First-principles data

## tetragonal CuAl4 (I4/mmm), substitutional Ge impurity at the Al site (next to 8 Al and 4 Cu), doped with 5% germanium
rev-vdW-DF2 results
density of states within about 0.4 eV of the Fermi level: 0.323 states/eV per atom

## hexagonal V2MoB6 (P6/mmm)
DFT (PBEsol) results
density of states within about 0.4 eV of the Fermi level: 0.423 states/eV per atom

## hexagonal YAg6Al4 (P-6m2), substitutional Au impurity at the Ag site (11-fold site), on 1 of 18 sublattice sites
DFT (PBEsol) results
density of states within about 0.4 eV of the Fermi level: 0.337 states/eV per atom

## monoclinic ordered Y2HfAs2.5P0.5 (Cm)
revTPSS results
density of states within about 0.4 eV of the Fermi level: 0.281 states/eV per atom

## orthorhombic Ti6MoCo5 (Immm)
OFR2 results
density of states within about 0.4 eV of the Fermi level: 0.679 states/eV per atom
spin polarisation near the Fermi level: 42.95 %
largest spin moment on one atom: 0.973 μB

## orthorhombic Sc2SbBi (Pbcm), substitutional Ge impurity at the Bi site, on 1 of 8 sublattice sites
r2SCAN+SOC results
density of states within about 0.4 eV of the Fermi level: 0.223 states/eV per atom

## fcc Au, substitutional Mg impurity, on 1 of 27 sublattice sites
r2SCAN+SOC results
density of states within about 0.4 eV of the Fermi level: 0.310 states/eV per atom

## orthorhombic SrSi6 (Cmcm), substitutional Ni impurity at the Si site (site 2 of 3), on 1 of 36 sublattice sites
WC results
density of states within about 0.4 eV of the Fermi level: 0.308 states/eV per atom

## tetragonal RuZn3 (I4/mmm)
HSE12s results
density of states within about 0.4 eV of the Fermi level: 0.339 states/eV per atom

## cubic ScAuZnIn (F-43m)
r2SCAN meta-GGA results
density of states within about 0.4 eV of the Fermi level: 0.323 states/eV per atom

## tetragonal Zr2RhPt3Si4 (P-4m2), neutral Si vacancy defect (site 3 of 3), cell size N_atoms = 40
r2SCAN meta-GGA results
density of states within about 0.4 eV of the Fermi level: 0.324 states/eV per atom

## Au7In6Sn2 (R3), Zn substituting for In (11-fold site), 1 in 12
r2SCAN+SOC results
density of states within about 0.4 eV of the Fermi level: 0.371 states/eV per atom

## A15 Ta3Sn
DFT (PBEsol) results
density of states within about 0.4 eV of the Fermi level: 1.002 states/eV per atom

## orthorhombic TaNb2WP4 (Pmm2), substitutional Hf impurity at the Nb site (site 2 of 2), on 1 of 8 sublattice sites
DFT (PBEsol) results
density of states within about 0.4 eV of the Fermi level: 0.312 states/eV per atom

## A15 V3Pd (Pm-3n), Zn substituting for V, 8.33% Zn
HSE06 hybrid DFT results
density of states within about 0.4 eV of the Fermi level: 0.675 states/eV per atom

## TiMoS2Se2 (P3m1), Br substituting for S (next to 3 Ti), 1 in 8
MGGAC results
density of states within about 0.4 eV of the Fermi level: 0.310 states/eV per atom

## triclinic Zr5Ni2 (P-1), neutral antisite Ni on the Zr sublattice (site 3 of 3), cell size N_atoms = 28
OFR2 results
density of states within about 0.4 eV of the Fermi level: 1.127 states/eV per atom

## A15 V3Al, substitutional Ti impurity at the Al site, on 1 of 8 sublattice sites
SOGGA results
density of states within about 0.4 eV of the Fermi level: 1.391 states/eV per atom
largest spin moment on one atom: 0.000 μB

## Zn7Al (C2/m), neutral H interstitial, 32-atom cell
MS-PBEl results
remark: doubtful
density of states within about 0.4 eV of the Fermi level: 0.304 states/eV per atom

## BaScP (P4/nmm)
HISS results
density of states within about 0.4 eV of the Fermi level: 0.482 states/eV per atom

## TaMo15 (Pm-3m), neutral Mo vacancy (site 1 of 4), 32-atom cell
HSE03 results
density of states within about 0.4 eV of the Fermi level: 0.522 states/eV per atom

## monoclinic Al5N4As (Cm), substitutional C impurity at the N site (site 1 of 2), on 1 of 12 sublattice sites
r2SCAN+SOC results
density of states within about 0.4 eV of the Fermi level: 0.036 states/eV per atom

## rhombohedral Ca2Ir3Si (R-3m), neutral Si vacancy defect, cell size N_atoms = 24
DFT (PBEsol) results
density of states within about 0.4 eV of the Fermi level: 0.708 states/eV per atom

## orthorhombic Pt2CuGa (Fmmm)
DFT (PBEsol) results
density of states within about 0.4 eV of the Fermi level: 0.258 states/eV per atom

## B8 AlAs, substitutional Sn impurity at the Al site, on 1 of 18 sublattice sites
optB86b-vdW results
density of states within about 0.4 eV of the Fermi level: 0.214 states/eV per atom

## TaW3N4 (Pmm2), neutral N vacancy (site 3 of 4), 32-atom cell
r2SCAN meta-GGA results
density of states within about 0.4 eV of the Fermi level: 0.403 states/eV per atom

## monoclinic TaSn3SSe7 (Pm)
r2SCAN meta-GGA results
density of states within about 0.4 eV of the Fermi level: 0.185 states/eV per atom

## trigonal TaWSSe3 (P-3m1)
optB86b-vdW results
density of states within about 0.4 eV of the Fermi level: 0.344 states/eV per atom

## hexagonal BaAu3Ga2 (P6/mmm), substitutional In impurity at the Au site, on 1 of 18 sublattice sites
r2SCAN+SOC results
density of states within about 0.4 eV of the Fermi level: 0.398 states/eV per atom

## NbMo3Se6Te2 (P3m1), neutral Te vacancy (site 2 of 2), 36-atom cell
HSE06 hybrid DFT results
density of states within about 0.4 eV of the Fermi level: 0.211 states/eV per atom

## tetragonal Co4Ni3Ag (P-4m2), neutral Ni vacancy defect (next to 4 Ag, 4 Co and 4 Ni), cell size N_atoms = 32
DFT (PBEsol) results
density of states within about 0.4 eV of the Fermi level: 1.150 states/eV per atom
spin polarisation near the Fermi level: -63.22 %
net spin moment of the cell: 32.87 μB
largest spin moment on one atom: 1.753 μB

## orthorhombic Sr2TaNb4CO8 (Imma), near configuration
r2SCAN+SOC results
density of states within about 0.4 eV of the Fermi level: 0.217 states/eV per atom